Calculated properties

| crystal | space group | case | functional | result |
|---|---|---|---|---|
| trigonal Ca1 Se3 Y2 | P-3m1 | - | phonons alone in r2SCAN, at 300 K | mean free path of electrons at 300 K in r2SCAN, with any correction for spin-orbit coupling 4.4 nm; phonon-limited resistivity at 300 K in r2SCAN, with any correction for spin-orbit coupling 71.89 μΩ cm |
| MnP-type PdSi | - | - | r2SCAN, intrinsic part, bands filled at 300 K | spin Hall conductivity in r2SCAN with the spin along its own flow 48 ħ/e S/cm; spin Hall conductivity in r2SCAN 72 ħ/e S/cm |
| AgCd2AlS4 | Pmn21 | temperature: 600, bands: hse06, carriers: holes, doping: 19 | strained cells' stresses (r2SCAN+rVV10) | longitudinal modulus, as AMSET was given it 90 GPa |
| orthorhombic Mo7 Ta1 | Immm | - | r²SCAN | density 11.13 g/cm³; energy above competing phases 3 meV/atom; cohesive energy 5.97 eV/atom; states at Fermi level 0.47 per eV per atom |